## Cu1 Hf1 Mn3 Zn1 (R3m, No. 160)
PBEsol+SOC results
D(E) averaged from about 0.4 eV below to about 0.4 eV above E$_{F}$: 0.996 states/eV per atom

## ordered Ta$_{0.25}$Nb$_{0.75}$Ru (Imm2, No. 44)
SCAN results
D(E) averaged from about 0.4 eV below to about 0.4 eV above E$_{F}$: 0.834 states/eV per atom

## TaAu (Cmmm)
hybrid DFT (HSE06) results
D(E) averaged from about 0.4 eV below to about 0.4 eV above E$_{F}$: 0.538 states/eV per atom

## Al3 Fe1 Pd2 (P-3m1, No. 164)
HISS results
remark: not the ground state
D(E) averaged from about 0.4 eV below to about 0.4 eV above E$_{F}$: 0.212 states/eV per atom
spin polarisation near the Fermi level: -8.50 %
largest single-site spin moment (m$_{max}$): 2.783 μB

## CrNb2CN2 (Immm), -3% biaxial strain in the (010) plane
hybrid DFT (HSE06) results
D(E) averaged from about 0.4 eV below to about 0.4 eV above E$_{F}$: 0.286 states/eV per atom
largest single-site spin moment (m$_{max}$): 2.460 μB
E(ε) − E(0): 45.71 meV atom⁻¹
average in-plane stress (tensile positive): -26.04 GPa

## Mn1 O1 (R3m, No. 160), fixed CoO cell
TM results
D(E) averaged from about 0.4 eV below to about 0.4 eV above E$_{F}$: 0.201 states/eV per atom
largest single-site spin moment (m$_{max}$): 4.016 μB
measured: unstrained Mn1 O1 (Fm-3m): ordered moment = 5 μB (for Mn, neutron diffraction)

## Co1 Rh3 S8 (R-3m, No. 166)
rVV10 results
D(E) averaged from about 0.4 eV below to about 0.4 eV above E$_{F}$: 0.942 states/eV per atom
elastic stiffness constant C$_{11}$: 106.5 GPa
elastic stiffness constant C$_{12}$: 68.14 GPa
elastic stiffness constant C$_{13}$: 23.92 GPa
elastic stiffness constant C$_{33}$: 80.04 GPa
elastic stiffness constant C$_{44}$: -9.61 GPa

## HfTi5C6 (P-3m1)
SCAN results
D(E) averaged from about 0.4 eV below to about 0.4 eV above E$_{F}$: 0.138 states/eV per atom